{"formula": "bare copper(111)", "case": "inhibitor layer of FC6H4NH2 (bound by FC6H4NH2 → C6H5NF* + ½ H2), 1.48 nm² cell", "xc": "optB88-vdW//r2SCAN+rVV10", "remark": "r2SCAN+rVV10 missed its lab check on layers' densities and losses", "stepwise reaction energy per added molecule for a coverage increase from 4 to 4.7 molecules/nm² [eV]": 0.02}